DFT results

Within r2SCAN meta-GGA, cubic Cu2ScY [Fm-3m, #225] (remark: doubtful: it includes the strain energy of another functional's geometry) is found to have a ΔH_mix relative to YCu (Pm-3m) and ScCu (Pm-3m) of 22.64 meV atom⁻¹.